Simulation summary

1. C14 Laves phase ZrTc2: r2SCAN reflectance at 450 nm 61 %, reflectance at 550 nm 62 %, reflectance at 633 nm 67 %, reflectance at 650 nm 68 %
2. SmCuSb2 (P4/nmm): r2SCAN reflectance at 450 nm 47 %, reflectance at 550 nm 48 %, reflectance at 633 nm 49 %, reflectance at 650 nm 49 %
3. La3Pd4Ge2 (C2/m): r2SCAN reflectance at 450 nm 44 %, reflectance at 550 nm 45 %, reflectance at 633 nm 55 %, reflectance at 650 nm 57 %
4. Heusler Cu2TiAl: r2SCAN reflectance at 450 nm 35 %, reflectance at 550 nm 37 %, reflectance at 633 nm 45 %, reflectance at 650 nm 46 %
5. BaGaAl (Cm): r2SCAN reflectance at 450 nm 53 %, reflectance at 550 nm 47 %, reflectance at 633 nm 46 %, reflectance at 650 nm 46 %
6. Mg6NiIn2 (P-62m): r2SCAN reflectance at 450 nm 78 %, reflectance at 550 nm 75 %, reflectance at 633 nm 74 %, reflectance at 650 nm 74 %
7. VNiZn2 (P4/mmm): r2SCAN reflectance at 450 nm 57 %, reflectance at 550 nm 55 %, reflectance at 633 nm 55 %, reflectance at 650 nm 55 %
8. La8CSe4S3 (R-3m): r2SCAN+rVV10 reflectance at 450 nm 17 %, reflectance at 550 nm 12 %, reflectance at 633 nm 28 %, reflectance at 650 nm 30 %
9. BaSrGa3 (Cmcm): r2SCAN reflectance at 450 nm 41 %, reflectance at 550 nm 45 %, reflectance at 633 nm 53 %, reflectance at 650 nm 53 %
10. Ti6C2N (P42/mnm): r2SCAN reflectance at 450 nm 45 %, reflectance at 550 nm 45 %, reflectance at 633 nm 44 %, reflectance at 650 nm 44 %
11. Ti2PbC MAX phase: r2SCAN reflectance at 450 nm 46 %, reflectance at 550 nm 48 %, reflectance at 633 nm 51 %, reflectance at 650 nm 51 %
12. Nb2Co3Rh3 (Pmmm): r2SCAN reflectance at 450 nm 65 %, reflectance at 550 nm 66 %, reflectance at 633 nm 64 %, reflectance at 650 nm 64 %
13. Mg3PtBi (P21/m): r2SCAN reflectance at 450 nm 58 %, reflectance at 550 nm 56 %, reflectance at 633 nm 53 %, reflectance at 650 nm 53 %
14. SmRh3Si2 (P6/mmm): r2SCAN reflectance at 450 nm 40 %, reflectance at 550 nm 65 %, reflectance at 633 nm 62 %, reflectance at 650 nm 62 %
15. Zr2GaAl2 (Fdd2): r2SCAN reflectance at 450 nm 49 %, reflectance at 550 nm 49 %, reflectance at 633 nm 52 %, reflectance at 650 nm 52 %
16. ZnIn2Ga3 (Cm): r2SCAN reflectance at 450 nm 86 %, reflectance at 550 nm 86 %, reflectance at 633 nm 85 %, reflectance at 650 nm 85 %